| crystal | system | method | remark | result |
|---|---|---|---|---|
| GaMe3 adsorbed on β-Si3N4(0001) with 6.0 F and 6.0 NH per nm² | coverage 0.67 per nm², intact | ωB97M-V//r2SCAN+rVV10 | not checked against measurements | E_ads (negative for stable adsorption) -0.57 eV |
| MeSH adsorbed on amorphous HfO2 with 6.7 OH per nm² | undissociated, 0.84 molecules/nm² | RPBE-D3//r2SCAN+rVV10 | not checked against measurements; one small patch, and a learned potential made the glass | E_ads (negative for stable adsorption) -0.79 eV |
| Si(nPr)Cl3 adsorbed on Ru(0001), with a quarter layer of O in hcp hollows (2×2) | undissociated, 0.99 molecules/nm² | r2SCAN+rVV10 | not checked against measurements; at best metastable, as a reacted form is lower in r2SCAN+rVV10 | E_ads (negative for stable adsorption) -1.17 eV |
| CO adsorbed on Si(100)-(2×1), with one NH2 and one H on each dimer, and every NH2 on the same side of the row | coverage 0.85 per nm², intact | r2SCAN+rVV10 | not checked against measurements; at best metastable, as a reacted form is lower in r2SCAN+rVV10 | E_ads (negative for stable adsorption) -0.15 eV |
| TiCl4 adsorbate on 4H-SiC(0001) with a complete Si–OH termination layer | undissociated, 1.02 molecules/nm² | HSE06-D3//r2SCAN+rVV10 | not checked against measurements; an idealized termination | E_ads (negative for stable adsorption) -0.50 eV |
| CH2CCH2/Mo(111) adsorption system | - | optB88-vdW//rev-vdW-DF2 | the same calculation in rev-vdW-DF2 missed its lab check | adsorption energy (negative values indicate binding) -2.56 eV; formation energy referenced to gas-phase CH4 and H2 2.09 eV |
| bis(N,N'-diisopropylacetamidinato)cobalt adsorbed on bare Cu(111) | undissociated, 0.67 molecules/nm² | r2SCAN+rVV10 | this method missed its lab check; partly dissociated, with a bond stretched by over 18% | E_ads (negative for stable adsorption) -1.96 eV |
| ZrCl4 adsorbed on fluorinated anatase TiO2(101), with 5.2 terminal F and 5.2 bridging F per nm² | coverage 0.86 per nm², intact | HSE06-D3//r2SCAN+rVV10 | not checked against measurements | E_ads (negative for stable adsorption) -0.70 eV |